Computed values

At the r2SCAN meta-GGA level, Al4AsInP4 (R3m) (-2% uniaxial strain along [1-100]) (remark: without LO-TO splitting) shows a highest phonon wavenumber at q = 0 (without LO–TO splitting) of 474 cm-1. According to DFT (PBEsol), AgNi2Zn (Fm-3m) (at 16 GPa) (remark: without LO-TO splitting) has a highest phonon wavenumber at q = 0 (without LO–TO splitting) of 283 cm-1. According to HSEsol, ReNbB2 (Amm2) (remark: without LO-TO splitting) has a highest phonon wavenumber at q = 0 (without LO–TO splitting) of 716 cm-1. According to r2SCAN meta-GGA, SrMg2Sb2O8 (R-3) (on the lattice of SrMg2P2O8) (remark: without LO-TO splitting) has a highest phonon wavenumber at q = 0 (without LO–TO splitting) of 868 cm-1. At the GAM level, WTa3 (Cmmm) (remark: without LO-TO splitting) shows a highest phonon wavenumber at q = 0 (without LO–TO splitting) of 183 cm-1. At the r2SCAN meta-GGA level, B3InN4 (Cm) (remark: without LO-TO splitting) shows a highest phonon wavenumber at q = 0 (without LO–TO splitting) of 1230 cm-1. According to r2SCAN+D3(BJ), AuGaTe2 (P1) (+1% biaxial strain in the (001) plane) (remark: without LO-TO splitting) has a highest phonon wavenumber at q = 0 (without LO–TO splitting) of 240 cm-1. According to rVV10, In2As2STe5 (R3m) (remark: without LO-TO splitting) has a highest phonon wavenumber at q = 0 (without LO–TO splitting) of 208 cm-1. According to HSE06 hybrid DFT, AlAs3N3Sb (Cm) (remark: without LO-TO splitting) has a highest phonon wavenumber at q = 0 (without LO–TO splitting) of 795 cm-1. At the PET-OMAD-S (machine-learned potential) level, In5AlSb5As (P3m1) (remark: without LO-TO splitting) shows a highest phonon wavenumber at q = 0 (without LO–TO splitting) of 309 cm-1. At the DFT (PBEsol) level, Au2Ge2MgSr (P-3m1) (remark: without LO-TO splitting) shows a highest phonon wavenumber at q = 0 (without LO–TO splitting) of 217 cm-1. At the rev-vdW-DF2 level, AuIS2 (C222_1) (remark: without LO-TO splitting) shows a highest phonon wavenumber at q = 0 (without LO–TO splitting) of 590 cm-1. According to DFT (PBEsol), BaMgSr (F-43m) (remark: without LO-TO splitting) has a highest phonon wavenumber at q = 0 (without LO–TO splitting) of 151 cm-1. According to DFT (PBEsol), Zn4InGaO7 (P63/mmc) (-1.2% biaxial strain in the (11-20) plane) (remark: without LO-TO splitting) has a highest phonon wavenumber at q = 0 (without LO–TO splitting) of 632 cm-1. According to PET-OMAD-S (machine-learned potential), Al3Hf2W (R-3m) (+3% uniaxial strain along [0001]) (remark: without LO-TO splitting) has a highest phonon wavenumber at q = 0 (without LO–TO splitting) of 489 cm-1. At the DFT (PBEsol) level, In3Al2N4Sb (R3m) (remark: without LO-TO splitting) shows a highest phonon wavenumber at q = 0 (without LO–TO splitting) of 737 cm-1. At the DFT (PBEsol) level, AuPd2 (I4/mmm) (remark: without LO-TO splitting) shows a highest phonon wavenumber at q = 0 (without LO–TO splitting) of 197 cm-1. At the r2SCAN meta-GGA level, CTaTi (R3m) (remark: without LO-TO splitting) shows a highest phonon wavenumber at q = 0 (without LO–TO splitting) of 676 cm-1. At the PET-MAD-S 1.6 (machine-learned potential) level, NbSn2 (I4/mcm) (remark: without LO-TO splitting) shows a highest phonon wavenumber at q = 0 (without LO–TO splitting) of 243 cm-1. According to HISS, Cr2MnTa (F-43m) (remark: without LO-TO splitting) has a highest phonon wavenumber at q = 0 (without LO–TO splitting) of 319 cm-1. According to PET-OMAD-S (machine-learned potential), Ba3In2Zn (P4/mmm) (remark: without LO-TO splitting) has a highest phonon wavenumber at q = 0 (without LO–TO splitting) of 97 cm-1. According to HSE06 hybrid DFT, Mg2ScSn (P4/mmm) (+2.4% biaxial strain in the (001) plane) (remark: without LO-TO splitting) has a highest phonon wavenumber at q = 0 (without LO–TO splitting) of 267 cm-1. At the PET-OMAD-S (machine-learned potential) level, CsI3Rb2 (P-3m1) (remark: without LO-TO splitting) shows a highest phonon wavenumber at q = 0 (without LO–TO splitting) of 85 cm-1. At the PET-OMat-S (machine-learned potential) level, Cu2S3 (Fdd2) (remark: without LO-TO splitting) shows a highest phonon wavenumber at q = 0 (without LO–TO splitting) of 333 cm-1. According to PET-OMat-S (machine-learned potential), Se3Sr2 (I4_1md) (on the lattice of Ba2Se3) (remark: without LO-TO splitting) has a highest phonon wavenumber at q = 0 (without LO–TO splitting) of 245 cm-1. According to PET-OMat-S (machine-learned potential), GaHfScZn (P4mm) (remark: without LO-TO splitting) has a highest phonon wavenumber at q = 0 (without LO–TO splitting) of 215 cm-1. According to HSE06 hybrid DFT, AuPd4Sn (C2/m) (-1.5% uniaxial strain along [001]) (remark: without LO-TO splitting) has a highest phonon wavenumber at q = 0 (without LO–TO splitting) of 199 cm-1. According to PBE0+SOC, CsCuSe (Cmcm) (remark: without LO-TO splitting) has a highest phonon wavenumber at q = 0 (without LO–TO splitting) of 326 cm-1. At the PET-OMat-S (machine-learned potential) level, CGa3N3Sn (Pm) (remark: without LO-TO splitting) shows a highest phonon wavenumber at q = 0 (without LO–TO splitting) of 703 cm-1. At the r2SCAN meta-GGA level, In2Al2N3Sb (Pm) (+3% biaxial strain in the (100) plane) (remark: without LO-TO splitting) shows a highest phonon wavenumber at q = 0 (without LO–TO splitting) of 692 cm-1. At the DFT (PBEsol) level, Mo3Nb2Ta (Cmmm) (remark: without LO-TO splitting) shows a highest phonon wavenumber at q = 0 (without LO–TO splitting) of 245 cm-1. According to DFT (PBEsol), CGa2Ti6 (Fm-3m) (remark: without LO-TO splitting) has a highest phonon wavenumber at q = 0 (without LO–TO splitting) of 643 cm-1.